Simulation summary

D019 Ir3W (P63/mmc, #194), +1.6% biaxial strain in the (11-20) plane by MS2 -> density of states within about 0.2 eV of the Fermi level 0.552 states/eV per atom